DFT results

According to scalar-relativistic Hartree-Fock, an isolated neutral Ne–Cl atom pair (lowest electronic state found, relative to the separate atoms) (remark: not checked against measurements) has an interaction energy (0.125 Å apart) of 8782.7 eV, an interaction energy (0.15 Å apart) of 6478.1 eV, an interaction energy (0.2 Å apart) of 3819.5 eV, an interaction energy (0.25 Å apart) of 2403.3 eV, an interaction energy (0.3 Å apart) of 1597.8 eV and an interaction energy (0.35 Å apart) of 1119.6 eV.
At the scalar-relativistic MP2 level, an isolated neutral Ni–Xe atom pair (lowest electronic state found, relative to the separate atoms) (remark: not checked against measurements; less sure, as one determinant describes the pair poorly) shows an interaction energy (2.8 Å apart) of -0.090 eV.
According to scalar-relativistic r2SCAN, an isolated neutral Ir–Bi atom pair (lowest electronic state found, relative to the separate atoms) (remark: not checked against measurements; lacks spin-orbit coupling, which matters here) has an interaction energy (2 Å apart) of 0.349 eV, an interaction energy (2.2 Å apart) of -2.146 eV and an interaction energy (2.4 Å apart) of -2.729 eV.
At the scalar-relativistic MP2 level, an isolated pair of neutral As and Ba atoms (lowest electronic state found, relative to the separate atoms) (remark: not checked against measurements) shows an interaction energy (1.3 Å apart) of 68.92 eV, an interaction energy (1.4 Å apart) of 46.84 eV, an interaction energy (1.5 Å apart) of 31.65 eV, an interaction energy (1.8 Å apart) of 9.238 eV, an interaction energy (2 Å apart) of 3.339 eV and an interaction energy (2.2 Å apart) of 0.501 eV.
According to scalar-relativistic Hartree-Fock, an isolated neutral Zn–Nb atom pair (lowest electronic state found, relative to the separate atoms) (remark: not checked against measurements) has an interaction energy (0.7 Å apart) of 576.3 eV, an interaction energy (0.8 Å apart) of 336.2 eV, an interaction energy (0.9 Å apart) of 207.4 eV, an interaction energy (1 Å apart) of 133.0 eV, an interaction energy (1.1 Å apart) of 87.20 eV and an interaction energy (1.2 Å apart) of 58.12 eV.
At the scalar-relativistic PBE0 level, an isolated pair of neutral Sn and Te atoms (lowest electronic state found, relative to the separate atoms) (remark: not checked against measurements) shows an interaction energy (2.4 Å apart) of -3.878 eV.
According to scalar-relativistic MP2, an isolated neutral He–Cu atom pair (lowest electronic state found, relative to the separate atoms) (remark: not checked against measurements) has an interaction energy (0.6 Å apart) of 71.15 eV, an interaction energy (0.7 Å apart) of 42.03 eV, an interaction energy (0.8 Å apart) of 24.77 eV, an interaction energy (0.9 Å apart) of 14.48 eV, an interaction energy (1 Å apart) of 8.445 eV and an interaction energy (1.1 Å apart) of 4.979 eV.
According to scalar-relativistic ωB97M-V, an isolated pair of neutral Li and Cl atoms (lowest electronic state found, relative to the separate atoms) (remark: not checked against measurements) has an interaction energy (0.05 Å apart) of 10455.5 eV, an interaction energy (0.07 Å apart) of 6682.0 eV, an interaction energy (0.1 Å apart) of 3985.2 eV, an interaction energy (0.125 Å apart) of 2810.6 eV, an interaction energy (0.15 Å apart) of 2085.4 eV and an interaction energy (0.2 Å apart) of 1278.9 eV.
At the scalar-relativistic CCSD(T) level, an isolated neutral Zr–Ru atom pair (lowest electronic state found, relative to the separate atoms) (remark: not checked against measurements; less sure, as one determinant describes the pair poorly) shows an interaction energy (1.6 Å apart) of 0.283 eV.
According to scalar-relativistic r2SCAN, an isolated pair of neutral Se atoms (lowest electronic state found, relative to the separate atoms) (remark: not checked against measurements) has an interaction energy (0.6 Å apart) of 1049.5 eV, an interaction energy (0.7 Å apart) of 580.5 eV, an interaction energy (0.8 Å apart) of 337.4 eV, an interaction energy (0.9 Å apart) of 207.4 eV, an interaction energy (1 Å apart) of 132.6 eV and an interaction energy (1.1 Å apart) of 86.03 eV.
According to scalar-relativistic PBE0, an isolated neutral Tc–Cd atom pair (lowest electronic state found, relative to the separate atoms) (remark: not checked against measurements) has an interaction energy (0.8 Å apart) of 576.2 eV, an interaction energy (0.9 Å apart) of 347.7 eV, an interaction energy (1 Å apart) of 218.3 eV, an interaction energy (1.1 Å apart) of 141.6 eV, an interaction energy (1.2 Å apart) of 93.83 eV and an interaction energy (1.3 Å apart) of 63.05 eV.
At the scalar-relativistic r2SCAN level, an isolated neutral Fe–Y atom pair (lowest electronic state found, relative to the separate atoms) (remark: not checked against measurements) shows an interaction energy (2 Å apart) of -1.932 eV.
According to scalar-relativistic CCSD(T), an isolated pair of neutral Ba and Lu atoms (lowest electronic state found, relative to the separate atoms) (remark: not checked against measurements) has an interaction energy (1.2 Å apart) of 134.5 eV, an interaction energy (1.3 Å apart) of 91.77 eV, an interaction energy (1.4 Å apart) of 62.96 eV, an interaction energy (1.5 Å apart) of 43.66 eV, an interaction energy (1.6 Å apart) of 30.61 eV and an interaction energy (1.8 Å apart) of 15.13 eV.
At the scalar-relativistic MP2 level, an isolated pair of neutral Sb and Xe atoms (lowest electronic state found, relative to the separate atoms) (remark: not checked against measurements) shows an interaction energy (2.4 Å apart) of 2.988 eV, an interaction energy (2.6 Å apart) of 2.050 eV, an interaction energy (2.8 Å apart) of 1.376 eV, an interaction energy (3 Å apart) of 0.766 eV, an interaction energy (3.25 Å apart) of 0.349 eV and an interaction energy (3.5 Å apart) of 0.142 eV.
At the scalar-relativistic r2SCAN level, an isolated pair of neutral F and Mg atoms (lowest electronic state found, relative to the separate atoms) (remark: not checked against measurements; the basis may hold a barely bound electron too tightly) shows an interaction energy (0.125 Å apart) of 5766.0 eV.
At the scalar-relativistic r2SCAN level, an isolated neutral He–Mo atom pair (lowest electronic state found, relative to the separate atoms) (remark: not checked against measurements) shows an interaction energy (0.7 Å apart) of 73.99 eV, an interaction energy (0.8 Å apart) of 46.89 eV, an interaction energy (0.9 Å apart) of 30.49 eV, an interaction energy (1 Å apart) of 20.01 eV, an interaction energy (1.1 Å apart) of 13.25 eV and an interaction energy (1.2 Å apart) of 8.918 eV.
At the scalar-relativistic Hartree-Fock level, an isolated neutral F–I atom pair (lowest electronic state found, relative to the separate atoms) (remark: not checked against measurements) shows an interaction energy (1.1 Å apart) of 45.59 eV, an interaction energy (1.2 Å apart) of 26.00 eV, an interaction energy (1.3 Å apart) of 14.22 eV, an interaction energy (1.4 Å apart) of 7.220 eV, an interaction energy (1.5 Å apart) of 3.143 eV and an interaction energy (1.6 Å apart) of 0.862 eV.
According to scalar-relativistic r2SCAN, an isolated neutral Pt–Au atom pair (lowest electronic state found, relative to the separate atoms) (remark: not checked against measurements; lacks spin-orbit coupling, which matters here) has an interaction energy (1.2 Å apart) of 138.5 eV, an interaction energy (1.3 Å apart) of 88.63 eV, an interaction energy (1.4 Å apart) of 55.99 eV, an interaction energy (1.5 Å apart) of 34.80 eV, an interaction energy (1.6 Å apart) of 21.04 eV and an interaction energy (1.8 Å apart) of 6.283 eV.
At the scalar-relativistic PBE0 level, an isolated neutral Y–Pb atom pair (lowest electronic state found, relative to the separate atoms) (remark: not checked against measurements) shows an interaction energy (0.8 Å apart) of 730.9 eV, an interaction energy (0.9 Å apart) of 451.2 eV and an interaction energy (1 Å apart) of 287.1 eV.
According to scalar-relativistic CCSD(T), an isolated neutral Na–Tc atom pair (lowest electronic state found, relative to the separate atoms) (remark: not checked against measurements; less sure, as one determinant describes the pair poorly) has an interaction energy (0.8 Å apart) of 191.9 eV, an interaction energy (2 Å apart) of 1.547 eV, an interaction energy (2.2 Å apart) of 0.428 eV and an interaction energy (2.4 Å apart) of -0.158 eV.
At the scalar-relativistic Hartree-Fock level, an isolated pair of neutral Al and La atoms (lowest electronic state found, relative to the separate atoms) (remark: not checked against measurements) shows an interaction energy (2 Å apart) of 4.141 eV, an interaction energy (2.2 Å apart) of 1.651 eV and an interaction energy (2.4 Å apart) of 0.195 eV.
According to scalar-relativistic PBE0, an isolated neutral Co–Mo atom pair (lowest electronic state found, relative to the separate atoms) (remark: not checked against measurements) has an interaction energy (1.2 Å apart) of 34.83 eV, an interaction energy (1.3 Å apart) of 19.95 eV, an interaction energy (1.4 Å apart) of 11.25 eV, an interaction energy (1.5 Å apart) of 6.287 eV, an interaction energy (1.6 Å apart) of 3.453 eV and an interaction energy (1.8 Å apart) of 1.058 eV.
At the scalar-relativistic CCSD(T) level, an isolated pair of neutral Ga and Tl atoms (lowest electronic state found, relative to the separate atoms) (remark: not checked against measurements; lacks spin-orbit coupling, which matters here) shows an interaction energy (1.1 Å apart) of 133.6 eV, an interaction energy (1.2 Å apart) of 84.35 eV, an interaction energy (1.3 Å apart) of 53.71 eV, an interaction energy (1.4 Å apart) of 34.39 eV, an interaction energy (1.5 Å apart) of 22.02 eV and an interaction energy (1.6 Å apart) of 14.00 eV.
According to scalar-relativistic Hartree-Fock, an isolated pair of neutral Co and Rb atoms (lowest electronic state found, relative to the separate atoms) (remark: not checked against measurements) has an interaction energy (0.25 Å apart) of 10219.9 eV, an interaction energy (0.3 Å apart) of 6771.8 eV, an interaction energy (0.35 Å apart) of 4478.4 eV, an interaction energy (0.4 Å apart) of 3083.9 eV, an interaction energy (0.45 Å apart) of 2215.4 eV and an interaction energy (0.5 Å apart) of 1627.0 eV.
At the scalar-relativistic CCSD(T) level, an isolated neutral H–Sr atom pair (lowest electronic state found, relative to the separate atoms) (remark: not checked against measurements; less sure, as one determinant describes the pair poorly) shows an interaction energy (0.8 Å apart) of 26.99 eV.
At the scalar-relativistic PBE0 level, an isolated neutral Rb–Mo atom pair (lowest electronic state found, relative to the separate atoms) (remark: not checked against measurements) shows an interaction energy (1.4 Å apart) of 38.55 eV, an interaction energy (1.5 Å apart) of 26.16 eV, an interaction energy (1.6 Å apart) of 17.68 eV, an interaction energy (1.8 Å apart) of 8.312 eV, an interaction energy (2 Å apart) of 4.222 eV and an interaction energy (2.2 Å apart) of 2.142 eV.
At the scalar-relativistic r2SCAN level, an isolated neutral Cl–Ir atom pair (lowest electronic state found, relative to the separate atoms) (remark: not checked against measurements) shows an interaction energy (0.3 Å apart) of 7615.6 eV, an interaction energy (0.35 Å apart) of 5103.5 eV, an interaction energy (0.4 Å apart) of 3531.0 eV, an interaction energy (0.45 Å apart) of 2489.8 eV, an interaction energy (0.5 Å apart) of 1792.6 eV and an interaction energy (0.6 Å apart) of 992.4 eV.
At the scalar-relativistic CCSD(T) level, an isolated neutral I–Xe atom pair (lowest electronic state found, relative to the separate atoms) (remark: not checked against measurements) shows an interaction energy (0.8 Å apart) of 822.9 eV, an interaction energy (0.9 Å apart) of 531.3 eV, an interaction energy (1 Å apart) of 348.8 eV, an interaction energy (1.1 Å apart) of 236.3 eV, an interaction energy (1.2 Å apart) of 164.4 eV and an interaction energy (1.3 Å apart) of 116.6 eV.
At the scalar-relativistic r2SCAN level, an isolated neutral Kr–Pd atom pair (lowest electronic state found, relative to the separate atoms) (remark: not checked against measurements) shows an interaction energy (0.3 Å apart) of 10031.5 eV, an interaction energy (0.35 Å apart) of 6768.2 eV, an interaction energy (0.4 Å apart) of 4803.4 eV, an interaction energy (0.45 Å apart) of 3396.5 eV, an interaction energy (0.5 Å apart) of 2429.2 eV and an interaction energy (0.6 Å apart) of 1350.4 eV.
According to scalar-relativistic CCSD(T), an isolated neutral Co–Hg atom pair (lowest electronic state found, relative to the separate atoms) (remark: not checked against measurements) has an interaction energy (2 Å apart) of 2.525 eV, an interaction energy (2.2 Å apart) of 1.042 eV and an interaction energy (2.4 Å apart) of 0.513 eV.
According to scalar-relativistic CCSD(T), an isolated neutral Sr–I atom pair (lowest electronic state found, relative to the separate atoms) (remark: not checked against measurements) has an interaction energy (0.9 Å apart) of 393.9 eV, an interaction energy (1 Å apart) of 263.3 eV, an interaction energy (1.1 Å apart) of 181.8 eV, an interaction energy (1.2 Å apart) of 127.3 eV, an interaction energy (1.3 Å apart) of 89.96 eV and an interaction energy (1.4 Å apart) of 64.13 eV.
According to scalar-relativistic PBE0, an isolated neutral V–Rb atom pair (lowest electronic state found, relative to the separate atoms) (remark: not checked against measurements) has an interaction energy (0.6 Å apart) of 832.2 eV, an interaction energy (0.7 Å apart) of 507.3 eV, an interaction energy (0.8 Å apart) of 314.8 eV, an interaction energy (0.9 Å apart) of 197.1 eV, an interaction energy (1 Å apart) of 127.1 eV and an interaction energy (1.1 Å apart) of 83.39 eV.